First-principles data

DFT-r2SCAN gives In on the Hf site next to Mg on the Hf site (In_Hf–Mg_Hf) in monoclinic HfO2 (No. 14) (ground-state configuration in each charge state) (remark: the pair may not be bound; not checked against measurements) a relaxation volume for q = -3, EF at the VBM of 8.0 Å3, a relaxation volume for q = -3, EF at the CBM of 5.4 Å3, a linear strain dependence of the formation energy under in-plane biaxial tension on (001), defect charge -3, Fermi level pinned at the valence band edge of -135 meV/% and a formation energy change per unit tensile strain under [100] uniaxial stress, q = -3, EF at the valence band maximum of -154 meV/%.
LAK ΔSCF on r²SCAN geometries gives an In atom (with a share of the trapped electrons; neighbours O at 2.14, 2.23, 2.42 and 2.47 Å; nearest metal Zn at 2.71 Å; 4.24 Å from the defect) at interstitial H (charge -1; as a hydroxyl; nearest metals Ga at 2.4 Å, Zn at 2.5 Å, Ga at 2.8 Å, In at 2.8 Å and Zn at 3.0 Å) in amorphous multicomponent oxide with In, Ga and Zn cations in a mole ratio of 1:4:1 (remark: not checked against measurements; a learned potential made the glass; metals trap two of the electrons, and in HSE06 such forms are almost never as stable as charge +1; without the cell's charged background, about 0.2 eV higher per unit of positive charge) an In 3d BE shift vs. mean In BE of the defect-free film of -0.63 eV.
G0W0@ωB97X-D3(BJ)//ωB97X-D3(BJ) predicts that gaseous InF3(thf) (name: trifluoro(tetrahydrofuran)indium) (remark: not checked against measurements) has an EB of occupied level 20 (numbered from the HOMO, degenerate levels grouped) of 34.2 eV and an EB of occupied level 21 (numbered from the HOMO, degenerate levels grouped) of 34.5 eV.
r²SCAN+rVV10 + harmonic transition-state theory on rescaled r²SCAN geometries and vibrations gives Ar_i migration in Ru2Al3 (No. 139) (along [001], the slowest diffusion direction) (remark: not checked against measurements; the small cell strains the interstitial, raising its energy; the small cell strains the saddle, raising its energy; a lower path may have been missed; most of the impurity would be trapped at vacancies, so a measured diffusivity would be lower) a log₁₀ D (D in m²/s) at 100 °C of -32.3, a log₁₀ D (D in m²/s) at 400 °C of -20.5, a log₁₀ D (D in m²/s) at 800 °C of -15.1, an apparent activation energy of the diffusion coefficient at 400 °C of 1.94 eV and a common logarithm of the diffusion frequency factor D₀ in m²/s at 400 °C of -6.0.
r²SCAN on HSE06 geometries predicts that Al on Si's site next to Sn on Si's site in alpha-quartz SiO2 (P3221) (charge 0, spin 1/2, about C1 symmetry, nucleus: O with 1 Al at 1.82 Å and 1 Sn at 1.98 Å, with the most spin) (remark: HSE06, which gave the structure, may spread the hole too far) has a ¹⁷O NQCC of -8.74 MHz and a Voronoi spin population of the atom of 0.635 electrons.
HISS gives a V_O–H pair near the orthorhombic Hf0.5Zr0.5O2(100)/amorphous SiO2 heterointerface (in orthorhombic Hf0.5Zr0.5O2, 0.3 Å from interface 2) (remark: one site in one model; the defect moves or rebonds away from this site; the passivant doesn't stay bonded at the defect; a nearby site is lower; a lower state of another sort isn't counted; includes a wider rearrangement of the stack; its depth differs with its charge; not checked against measurements) a passivation ΔE (exothermic negative) for atom exchange with H2 molecules, Fermi level at mid-gap in orthorhombic Hf0.5Zr0.5O2 of 0.09 eV.
G0W0@ωB97X-D3(BJ)//ωB97X-D3(BJ) predicts that gaseous TeMe(NEt2) (name: (diethylamido)(methyl)tellurium) (remark: not checked against measurements) has an EB of occupied level 2 (numbered from the HOMO, degenerate levels grouped) of 8.6 eV, an EB of occupied level 3 (numbered from the HOMO, degenerate levels grouped) of 10.4 eV, an EB of occupied level 4 (numbered from the HOMO, degenerate levels grouped) of 12.0 eV, an EB of occupied level 5 (numbered from the HOMO, degenerate levels grouped) of 12.3 eV, an EB of occupied level 6 (numbered from the HOMO, degenerate levels grouped) of 13.0 eV and an EB of occupied level 7 (numbered from the HOMO, degenerate levels grouped) of 13.9 eV.
DFT-r2SCAN gives Al on Ga's site near the interface of amorphous Al2O3 on amorphous InGa3Zn2O8 (2.1 Å into the amorphous InGa3Zn2O8 from interface 1, at a site bonded to 4 O, Fermi level at the VBM of amorphous InGa3Zn2O8, against fcc Al and α-Ga) (remark: one site in one model; not checked against measurements) a formation energy (q = 0) of -2.76 eV.
DFT-r2SCAN gives polar o-ZrO2 co-doped on the cation sublattice with Al (6.25%) and W (3.12%) (fully relaxed at zero stress, one Zr29Al2WO64 special quasirandom structure, uniform switching path that exchanges the polar and spacer layers) (remark: the same calculation in r2SCAN+rVV10 missed its lab check; real films switch at far lower fields) an intrinsic switching field from the maximum slope of the energy path, forward of 4.3 MV/cm and an Ec (intrinsic, max. path slope, backward) of 3.3 MV/cm.
HISS predicts that N_i point defect near the SiO2-on-Si3N4 interface (within amorphous SiO2, 1.7 Å off interface 1, attached to 3 Si in charge state q = +1, to 2 Si in charge state q = -3) (remark: one site in one model; includes a wider rearrangement of the stack; the defect moves or rebonds away from this site; not converged with the cell's size; its depth differs with its charge; the same calculation in HSE06 missed its lab check) has a defect level (0/-1) above EV of a-Si3N4 of 1.45 eV and a defect level (-1/-3) above EV of a-Si3N4 of 2.28 eV.
r²SCAN+rVV10 predicts that a neutral Te atom on Ge's site in Cl-covered Ge(001)-2×1 (1.28 nm² surface cell) (remark: includes a rearrangement of the surface) has a mean tellurium–host bond length in the third atomic layer under a dimer row of 2.66 Å.
LAK on r²SCAN geometries gives a Zn atom (bonded to 5 O; 2.86 Å from the defect) at an O vacancy with one H 2.7 Å away (charge -1; as H on metal; the missing O was bonded to 1 In and 2 Zn; the metals nearest to the vacant site are Zn at 1.2 Å, Zn at 1.8 Å, In at 2.3 Å, Ga at 2.9 Å and Ga at 2.9 Å) in non-crystalline InGaZnO4 (remark: such values missed their lab check; a learned potential made the glass; metals trap two of the electrons, and in HSE06 such forms are almost never as stable as charge +1) a ⁶⁷Zn NQCC (C_Q) of -14.3 MHz.
ωB97M-V/C-PCM//B3LYP-D4 gives Si–Si bond rupture on H₂O attack in aqueous medium (silicon represented by the cluster SiH2(SiH3)–SiH3) (direct reaction in pure water with 6 more waters included explicitly, no intermediate adduct) (remark: this method missed its lab check; the change with temperature is unreliable) a log10(k_Eyring/s⁻¹) per bond at 80 °C in pure water of -8.8 and a log10(k_Eyring/s⁻¹) per bond at 160 °C in pure water of -6.2.
PBEsol on rescaled r²SCAN geometries predicts that an isolated 1.37 nm thick (112) slab of Al3Ti (No. 139) (TiAl3-type structure, 6-atomic-layer film) (remark: not checked against measurements) has an excess energy with respect to bulk at 0 K of 0.240 eV atom⁻¹ and an excess energy normalized by the nominal surface area at 0 K of 1.69 J/m2.
r²SCAN+rVV10 gives tetragonal P42/nmc HfO2 with Lu substituting 6.25% of the cation sites and charge-compensating vacancies on 1.56% of the O sites (coherent with the (111) plane of the polar phase at +2% biaxial strain, in its own most stable orientation, one SQS supercell (Hf30Lu2O63)) (remark: not checked against measurements; the tetragonal cell is distorted, and is tetragonal only on average) a mean high-frequency relative permittivity of 4.65.
DFT-r2SCAN predicts that an O atom (bonded to 1 In and 3 Zn; 3.24 Å from the defect) at an O vacancy with one H 3.9 Å away (charge -1; as H on metal; the missing O was bonded to 1 In and 3 Zn; the metals nearest to the vacant site are In at 1.7 Å, Zn at 1.8 Å, In at 2.4 Å, In at 2.5 Å and Zn at 3.2 Å) in amorphous In-Zn mixed oxide with a molar In-to-Zn ratio of 1:2 (remark: not checked against measurements; a learned potential made the glass; it may ionize in a larger cell; metals trap two of the electrons, and in HSE06 such forms are almost never as stable as charge +1; includes a lasting rearrangement of the glass; without the cell's charged background, about 0.2 eV higher per unit of positive charge; with the core hole its sign may differ) has an initial-state O 1s binding energy relative to the average for oxygen in the defect-free film of 0.16 eV and an O 1s binding energy shift in the initial-state approximation, relative to the same atom without the defect of -0.24 eV.
DFT-r2SCAN predicts that Al on the Ge site next to P on the Ge site (Al_Ge–P_Ge) in alpha-quartz GeO2 (No. 152) (charge 0, C1 symmetry, local vibrational mode: the 5th highest of 12, in a phonon gap) has a fraction of the mode's kinetic energy localized on the defect's P atom of 0.26, a KE(O)/KE(mode) for O at 1.55 Å from defect P (higher ratio of 2 such atoms) of 0.18, a mode kinetic energy fraction on O at 1.50 Å from the defect's P of 0.17, a mode kinetic energy fraction on O at 1.56 Å from the defect's P of 0.13, a fraction of the mode's kinetic energy localized on the defect's Al atom of 0.08 and a fraction of the mode's kinetic energy on an O atom 1.55 Å from the defect's P (smaller fraction of 2 such atoms) of 0.08.
B3LYP-D4/C-PCM gives the first transition state (TS1) for breaking the Si-N bond of the Si3N4 model cluster Si(NH2)(OH)2-NH2 with H2F3⁻(aq) (3 further explicit waters, etchant at 1 mol/L, associative path; at this point: Si-F forms and H transfer) a r(Si–N_leaving) of 1.693 Å, a magnitude of the unstable-mode frequency of 74 cm⁻¹, a length of the forming Si–F bond of 2.615 Å and an angle θ between the incipient bond and the bond to the leaving group (LG) of 76 degrees.
DFT-r2SCAN gives Cr on B's site in BN (F-43m) (net spin 2 μB at charge +1 and 3 μB at charge 0) (remark: from an extrapolated curve; such barriers missed their lab check, and real ones can be far lower) a classical electron capture barrier at charge +1 from the configuration coordinate diagram of 1.70 eV.
LAK on r²SCAN geometries predicts that a Zn atom (with a share of the trapped electrons; neighbours O at 2.03, 2.03 and 2.10 Å; nearest metal Ga at 2.49 Å; 1.74 Å from the defect) at an O vacancy holding one H (charge -1; as H on metal; the missing O was bonded to 1 Ga and 2 Zn; nearest metals Ga at 1.6 Å, Zn at 1.7 Å, Zn at 2.3 Å, Zn at 3.1 Å and Zn at 3.2 Å) in amorphous multicomponent oxide with In, Ga and Zn cations in a mole ratio of 1:1:4 (remark: such values missed their lab check; a learned potential made the glass; metals trap two of the electrons, and in HSE06 such forms are almost never as stable as charge +1; the sign means little, as η is near 1) has a ⁶⁷Zn NQCC (C_Q) of -17.9 MHz and an EFG asymmetry parameter η of 0.93.
HISS predicts that W on the Hf site next to the H interstitial (W_Hf–H_i) in ordered Hf0.5Zr0.5O2 (No. 7) (spin magnetic moments of 2 and 1 μB in charge states +1 and 0, respectively, metastable in charge state +1) (remark: a lower electronic state was found; such values missed their lab check) has a vertical defect-to-conduction-band transition energy, initial charge 0 of 5.65 eV.
transition-state theory on r²SCAN+rVV10 with RPBE's prefactor gives a single Re adatom on the Ni(111) surface (remark: this method missed its lab check on barriers; functionals disagree on its spin) a hopping rate per path in the easiest direction at 25 °C of 5.4e+10 s⁻¹.
PBEsol ΔSCF on r²SCAN+rVV10 geometries predicts that a C atom (in C2H6Al; bonded to 3 H and Al; C-Al 1.95 Å) of the adsorbed product of the step AlHMe2 → AlMe2* + H* on pristine Co(0001) (surface coverage 1.19 nm⁻²) (remark: not checked against measurements; the product may have lower forms) has a core-level C 1s binding-energy shift (relative to C bonded to 3 H and Al in gaseous AlHMe2, after adding the adsorbate-free surface's work function) of -1.38 eV.
transition-state theory on HSE06-D3(BJ)//r²SCAN+rVV10 gives the ligand transfer F* + PCl3 → Cl* + PFCl2, which hands Cl to a top Ga atom (originally bonded to 3 F and 2 O) on fluorinated β-Ga2O3(010), with 11.6 F per nm² (1.37 nm² cell) (remark: r2SCAN+rVV10 missed its lab check on barriers; the surface is metastable, as it has a lower form) a base-10 logarithm of the forward rate per unoccupied site in s⁻¹, from the gas at 1 Torr, 150 °C of 2.4, a base-10 logarithm of the forward rate per unoccupied site in s⁻¹, from the gas at 1 Torr, 250 °C of 2.1, a base-10 logarithm of the forward rate per unoccupied site in s⁻¹, from the gas at 1 Torr, 350 °C of 1.9, a log10 k_ads→TS (s⁻¹) at 150 °C, adsorbed state as reactant of 5.1, a log10 k_ads→TS (s⁻¹) at 250 °C, adsorbed state as reactant of 6.5 and a log10 k_ads→TS (s⁻¹) at 350 °C, adsorbed state as reactant of 7.5.
DD-PBE0 on HSE06 geometries predicts that substitutional S next to substitutional S (S_Si–S_Si) in c-Si (charge +1, spin 1/2, about D3d symmetry, nucleus: Si with 4 Si at 2.35 to 2.36 Å, 4.47 Å from the atom with the most spin, mean of 6 alike) (remark: probably depends on the cell's size; sensitive to the k-mesh; rough, as it's sensitive to the k-mesh; the isotropic part lacks core polarization) has a ²⁹Si Fermi contact term of -9.08 MHz and an anisotropic ²⁹Si hyperfine constant b (A∥ = a + 2b) of 0.04 MHz.
harmonic transition-state theory on rev-vdW-DF2 gives the dissociation of SiBrCl3* into SiCl3* and Br* on the Si-terminated HfSi(210) surface (lattice parameters b < c < a) (remark: this method missed its lab check on barriers; the path may rise further; only an estimate, as no saddle converged) a log10 k_fwd (s⁻¹) at 200 °C of 11.2, a log10 k_fwd (s⁻¹) at 300 °C of 11.4, a log10 k_fwd (s⁻¹) at 400 °C of 11.6, a log10 of the reverse rate coefficient in s⁻¹ per surface site at 300 °C, for unit coverages of the reacting species of -8.5 and a log10 of the reactive sticking probability at 300 °C of 0.0.
DD-PBE0 on HSE06 geometries predicts that F on the O site next to a vacancy on the Mg sublattice (F_O–V_Mg) in periclase (MgO) (q = 0, S = 1/2, near-C4v symmetry) (remark: HSE06, which gave the structure, may spread the hole too far) has a total spin-up minus spin-down population of the F atoms of 0.00 electrons, a total spin-up minus spin-down population of the Mg atoms of -0.01 electrons and a total spin-up minus spin-down population of the O atoms of 1.01 electrons.
PBE0-D3(BJ)/SMD//B3LYP-D4 gives H3PO4-induced splitting of SiF3-NHSi(CH3)3 (SiCN model cluster) at its Si–N bond under aqueous conditions (explicit solvation by 3 further H2O, 1 mol dm⁻³ etchant, by an associative mechanism) (remark: this method missed its lab check; rough, as its top isn't a saddle; ωB97M-V's Si-N barriers are far below those from measured etch rates) a maximum Gibbs energy rise from the reactants or any minimum to a later transition state at 25 °C of 63.4 kJ mol⁻¹ and a decadic logarithm of the Eyring–Polanyi rate per bond in s⁻¹ at 25 °C with etchant at 1 mol dm⁻³ of 1.7.
LAK on r²SCAN geometries predicts that an O atom (bonded to 1 Ga and 2 Zn; 1.74 Å from the defect) at interstitial H (charge -1; as a hydroxyl; nearest metals Zn at 2.3 Å, Zn at 2.3 Å, Zn at 2.4 Å, Zn at 2.6 Å and Zn at 2.9 Å) in amorphous Ga-Zn mixed oxide with a molar Ga-to-Zn ratio of 1:5 (remark: such values missed their lab check; a learned potential made the glass; it may ionize in a larger cell; metals trap two of the electrons, and in HSE06 such forms are almost never as stable as charge +1; includes a lasting rearrangement of the glass) has a ¹⁷O quadrupolar coupling constant C_Q of 3.94 MHz.
binary-encounter-Bethe (BEB) theory on G0W0 levels//ωB97X-D3(BJ) predicts that gaseous Ni(EtCp)(OH) (name: (ethylcyclopentadienyl)(hydroxo)nickel) (remark: not checked against measurements) has an electron-impact TICS at 10 eV of 0.335 Å², an electron-impact TICS at 12 eV of 1.16 Å², an electron-impact TICS at 15 eV of 3.20 Å², an electron-impact TICS at 20 eV of 7.53 Å², an electron-impact TICS at 30 eV of 14.2 Å² and an electron-impact TICS at 50 eV of 20.3 Å².
DFT-HSE06 predicts that Ga on P's site in zinc-blende GaP (F-43m) (in its lowest form at each charge) (remark: the spin is unsure; not checked against measurements) has a change in defect formation energy at -1.5% volumetric strain under hydrostatic deformation, charge state 0 of 74 meV, a change in defect formation energy at +1.5% volumetric strain under hydrostatic deformation, charge state 0 of -75 meV, a change in defect formation energy at -2% biaxial strain in the (001) plane, most favorable orientation, charge state 0 of -25 meV, a change in defect formation energy at +2% biaxial strain in the (001) plane, most favorable orientation, charge state 0 of -176 meV, a change in defect formation energy at -1% strain under uniaxial stress along [110] for charge state 0, most favorable orientation of 7 meV and a change in defect formation energy at +1% strain under uniaxial stress along [110] for charge state 0, most favorable orientation of -71 meV.
HSE06//r²SCAN+rVV10 predicts that the reaction H(surface) + 1/2 I2(g) → I(surface) + 1/2 H2(g) on 4H-SiC(000-1), with one H on each top C atom, after replacing 12.2 H per nm² by I (0.98 nm² cell) (remark: r2SCAN+rVV10 missed its lab check on metals; a rebuilt layer, which a real surface needn't reach; on the hexagonally stacked one of this polytype's two terraces) has an avg. reaction energy, zero to current coverage of 1.98 eV.